Simulation summary

- aqueous conversion of [Ga(C5H8NO2)(H2O)4]²⁺ (octahedral, singlet, ligand bound by 1 amine N and 1 carboxyl O) to [Ga(C5H9NO2)(OH)(H2O)4]²⁺ (octahedral, singlet, ligand bound by 1 carboxyl O, protonated at amine N), balanced by liquid water; ligand, in any protonation state: L-prolinate: r²SCAN-D4/SMD//B3LYP-D4 with no outer waters (remark: not checked against measurements) standard Gibbs energy difference (products − reactants) at 25 °C -4.2 kJ/mol
- the aqueous conversion of [SbBr(OH)2(H2O)] (seesaw, singlet) to [SbBr(OH)2] (trigonal pyramidal, singlet), balanced by liquid water: r²SCAN-D4/SMD//B3LYP-D4 with no outer waters (remark: not checked against measurements) standard Gibbs energy difference (products − reactants) at 25 °C -3.0 kJ/mol
- aqueous conversion of [Ce(C2O4)(OH)(H2O)5]⁺ (square antiprismatic, singlet, ligand bound by 2 carboxyl O) to [Ce(C2O4)(OH)(H2O)5]⁺ (dodecahedral, singlet, ligand bound by 2 carboxyl O), ligand, in any protonation state: oxalate: ωB97M-V/SMD//B3LYP-D4 with 12 explicit outer waters and a learned potential's vibrations (remark: not checked against measurements; unsure by about 10 kJ/mol) standard Gibbs energy difference (products − reactants) at 25 °C 15.0 kJ/mol
- aqueous conversion of [Cd(C2HO4)(H2O)5]⁺ (octahedral, singlet, ligand bound by 1 carboxyl O, protonated at carboxyl O) to [Cd(C2HO4)(H2O)4]⁺ (octahedral, singlet, ligand bound by 2 carboxyl O, protonated at carboxyl O), balanced by liquid water; ligand, in any protonation state: oxalate: r²SCAN-D4/SMD//B3LYP-D4 with no outer waters (remark: not checked against measurements) standard Gibbs energy difference (products − reactants) at 25 °C -0.5 kJ/mol
- aqueous conversion of [Ca(SO4)(OH)(H2O)5]⁻ (distorted pentagonal bipyramidal, singlet, ligand bound by 1 sulfuryl O) to [Ca(SO4)(OH)(H2O)6]⁻ (dodecahedral, singlet, ligand bound by 1 sulfuryl O), balanced by liquid water; ligand, in any protonation state: sulfate: PBE0-D3(BJ)/SMD//B3LYP-D4 with no outer waters (remark: not checked against measurements) standard Gibbs energy difference (products − reactants) at 25 °C 12.0 kJ/mol
- aqueous conversion of [RuO(C2O4)(H2O)3] (octahedral, triplet, ligand bound by 2 carboxyl O) to [Ru(C2O4)(OH)2(H2O)] (trigonal bipyramidal, singlet, ligand bound by 2 carboxyl O), balanced by liquid water; ligand, in any protonation state: oxalate: ωB97M-V/SMD//B3LYP-D4 with no outer waters (remark: not checked against measurements) standard Gibbs energy difference (products − reactants) at 25 °C 25.4 kJ/mol
- aqueous conversion of [RuO2(C3H3O4)(OH)(H2O)] (trigonal bipyramidal, triplet, ligand bound by 1 carboxyl O, protonated at carboxyl O) to [RuO2(C3H4O4)(OH)2] (trigonal bipyramidal, singlet, ligand bound by 1 carboxyl O, protonated at carboxyl O ×2), balanced by liquid water; ligand, in any protonation state: malonate: ωB97M-V/SMD//B3LYP-D4 with no outer waters (remark: not checked against measurements) standard Gibbs energy difference (products − reactants) at 25 °C 19.5 kJ/mol
- aqueous conversion of [Cr(C10H12N2O8)]⁻ (distorted octahedral, quartet, ligand bound by 2 amine N and 4 carboxyl O) to [Cr(C10H12N2O8)(H2O)]⁻ (octahedral, quartet, ligand bound by 2 amine N and 3 carboxyl O), balanced by liquid water; ligand, in any protonation state: ethylenediaminetetraacetate: PBE0-D3(BJ)/SMD//B3LYP-D4 with no outer waters (remark: not checked against measurements) standard Gibbs energy difference (products − reactants) at 25 °C 20.8 kJ/mol
- aqueous conversion of [Co(C6H4O7)(H2O)3]⁻ (octahedral, singlet, ligand bound by 1 alcohol O and 2 carboxyl O) to [Co(C6H5O7)(OH)(H2O)2]⁻ (octahedral, quintet, ligand bound by 1 alcohol O and 2 carboxyl O, protonated at carboxyl O), balanced by liquid water; ligand, in any protonation state: citrate: PBE0-D3(BJ)/SMD//B3LYP-D4 with no outer waters (remark: not checked against measurements) standard Gibbs energy difference (products − reactants) at 25 °C -7.4 kJ/mol
- aqueous conversion of [Sc(H3SiO4)(OH)(H2O)4]⁺ (octahedral, singlet, ligand bound by 1 O, protonated at O ×3) to [Sc(H3SiO4)(OH)(H2O)5]⁺ (capped octahedral, singlet, ligand bound by 1 O, protonated at O ×3), balanced by liquid water; ligand, in any protonation state: silicate: ωB97M-V/SMD//B3LYP-D4 with 12 explicit outer waters and a learned potential's vibrations (remark: not checked against measurements; unsure by about 10 kJ/mol) standard Gibbs energy difference (products − reactants) at 25 °C 17.0 kJ/mol
- aqueous conversion of [Mn(C2H3O2)2(H2O)3] (distorted octahedral, sextet, ligand bound by 3 carboxyl O) to [Mn(C2H3O2)2(H2O)4] (octahedral, sextet, ligand bound by 2 carboxyl O), balanced by liquid water; ligand, in any protonation state: acetate: ωB97M-V/SMD//B3LYP-D4 with no outer waters (remark: not checked against measurements) standard Gibbs energy difference (products − reactants) at 25 °C 5.4 kJ/mol
- aqueous conversion of [V(C2H4O2)(OH)(H2O)4]²⁺ (octahedral, triplet, ligand bound by 1 carboxyl O, protonated at carboxyl O) to [V(C2H3O2)(H2O)5]²⁺ (octahedral, triplet, ligand bound by 1 carboxyl O), balanced by liquid water; ligand, in any protonation state: acetate: ωB97M-V/SMD//B3LYP-D4 with 12 explicit outer waters and a learned potential's vibrations (remark: not checked against measurements; unsure by about 10 kJ/mol) standard Gibbs energy difference (products − reactants) at 25 °C 2.0 kJ/mol